Computed values

With r²SCAN with spin–orbit coupling, we obtain for LiAg$_2$PS$_4$ (space group I-42m) a valence-band spin splitting of 7 meV, a valence-band spin-splitting coefficient α of 0.22 eV Å and a spin splitting Δ$_{CB}$ of 0.00 meV. Calculations on LuYO$_3$ (space group P6$_3$/mmc) with r²SCAN with spin–orbit coupling yield a valence-band spin splitting of 0.00 meV, a valence-band spin-splitting coefficient α of 0.00 eV Å, a spin splitting Δ$_{CB}$ of 0.00 meV and a linear spin-splitting coefficient of the conduction band of 0.00 eV Å. Calculations on CaMgBr$_4$ (space group P2/m) with r²SCAN with spin–orbit coupling yield a valence-band spin splitting of 0.00 meV, a valence-band spin-splitting coefficient α of 0.00 eV Å, a spin splitting Δ$_{CB}$ of 0.00 meV and a linear spin-splitting coefficient of the conduction band of 0.00 eV Å. With r²SCAN with spin–orbit coupling, we obtain for Fr$_2$NiSe$_2$ (space group Immm) a valence-band spin splitting of 0.00 meV, a valence-band spin-splitting coefficient α of 0.00 eV Å, a spin splitting Δ$_{CB}$ of 0.00 meV and a linear spin-splitting coefficient of the conduction band of 0.00 eV Å. Calculations on C$_{12}$H$_{12}$N$_2$O$_3$ (space group P-1) with r²SCAN with spin–orbit coupling yield a valence-band spin splitting of 0.00 meV, a valence-band spin-splitting coefficient α of 0.00 eV Å, a spin splitting Δ$_{CB}$ of 0.00 meV and a linear spin-splitting coefficient of the conduction band of 0.00 eV Å. Calculations on Mg9Si5 (space group R-3c) with r²SCAN with spin–orbit coupling yield a valence-band spin splitting of 0.00 meV, a valence-band spin-splitting coefficient α of 0.00 eV Å, a spin splitting Δ$_{CB}$ of 0.00 meV and a linear spin-splitting coefficient of the conduction band of 0.00 eV Å. With r²SCAN with spin–orbit coupling, we obtain for Pb4Bi2S7 (space group R-3m) a valence-band spin splitting of 0.00 meV, a valence-band spin-splitting coefficient α of 0.00 eV Å, a spin splitting Δ$_{CB}$ of 0.00 meV and a linear spin-splitting coefficient of the conduction band of 0.00 eV Å. With r²SCAN with spin–orbit coupling, we obtain for BaAl$_2$SiS$_6$ (space group P1) a valence-band spin splitting of 7 meV and a spin splitting Δ$_{CB}$ of 0.00 meV.